| crystal | symmetry | system | method | result |
|---|---|---|---|---|
| CoFeSi₂ | P2₁/m | (011) slab | RPBE | adsorption energy of H by RPBE -0.20 eV; adsorption energy of Cl by RPBE -1.07 eV; adsorption energy of H less that of Cl by RPBE 0.88 eV |
| PtNaKSiTe₄ | I4/mcm | - | DFT-HSE06 | calculated least direct gap 2.05 eV; calculated band gap with spin-orbit coupling 1.62 eV |
| BSCl | P3̄m1 | - | DFT-HSE06 | calculated least direct gap 4.32 eV |
| HfGe2MoTe3O2F16 | C2 | - | DFT-HSE06 | calculated least direct gap 2.79 eV |